DFT results

(001) orthorhombic Ni7AlP surface (Pmmm), NM calculation
functional: LDA
work function: 5.45 eV

trigonal BPH (P-3m1)
functional: HSE06
theoretical band gap: 3.05 eV